Calculated properties

C (space group Fd-3m), nitrogen interstitial, charge 0, spin 1/2, about C2v symmetry, nucleus: C with 4 C at 1.50 to 1.55 Å, 3.54 Å from the atom with the most spin, mean of 4 alike | DD-PBE0 on HSE06 geometries | isotropic ¹³C hyperfine coupling a 9.73 MHz | axial ¹³C hyperfine coupling b (A∥ = a + 2b) 1.21 MHz | net spin on the atom (in its Voronoi cell) 0.008 electrons